According to DFT-r2SCAN, Sc2NbC2 [R-3m] has a Nb NQCC (absolute value) of 29.4 MHz, a position of the highest-frequency peak in the niobium NQR spectrum of 4.89 MHz, an EFG Vzz (C) of 0.08 ×10²¹ V/m² and a ηQ(C) of 0.00.
At the r²SCAN+U+rVV10 level, CaCo2Mn4O12 [No. 5] shows a Co NQCC (absolute value) of 27.5 MHz and a position of the highest-frequency peak in the cobalt NQR spectrum of 5.65 MHz.